First-principles data

formula; symmetry; case; theory; result
Bi₂In₄S₉; P2₁/m, no. 11; -; derived from a search for surface states (r2SCAN+rVV10); surface-to-bulk band gap ratio (semilocal DFT) 43 %
Cu₂GeTe₂S(010) slab; Imm2, no. 44; -; r2SCAN+rVV10; work function Φ 4.93 eV
Mn₆Fe₇; R-3m, no. 166; -; r²SCAN; lowest energy change on exchanging the positions of two dissimilar atoms 0.33 eV
Hf3Zr3N; Fd-3m; -; r²SCAN; ΔE_f -0.30 eV per atom
Ba₈CdNi₇F₃₂; P1, no. 1; -; r2SCAN+U; bulk modulus B_0 62 GPa
Pr₂TeO₆; P2₁2₁2₁, no. 19; -; r²SCAN; "modulus of elasticity in shear 55 GPa; E 143 GPa"
ordered Cu₂Hg₀.₈₇₅Zn₀.₁₂₅GeS₄; Cm, no. 8; -; r2SCANh; V/N 19.7 Å^3/atom
Y₄In₂O(10-1) slab; P2₁/m, no. 11; -; r2SCAN+rVV10; surface energy 0.95 J/m²
Lu2AuZn; Fm-3m; -; r²SCAN; calculated band-gap energy 0.00 eV
ordered CdSn₀.₅Si₀.₅P₂; I-4, no. 82; Mn at the Si position (Mn_Si); the study of a defect (r2SCAN, along one configuration coordinate); "full width at half height of the defect luminescence band at 300 K 0.23 eV; HR factor of the defect 5.9"
Tm2Be2GeO7; P-421m; (201) surface; r²SCAN; surface energy 1.38 J/m²
PaScTc2; Fm-3m; (110) surface; r2SCAN+rVV10; work function Φ 3.97 eV